| compound | symmetry | functional | ρλ along the worst axis [×10⁻¹⁶ Ω m²] |
|---|---|---|---|
| strontium manganese zirconium nitride (SrMnZr2N4) | Cmcm | r²SCAN | 127 |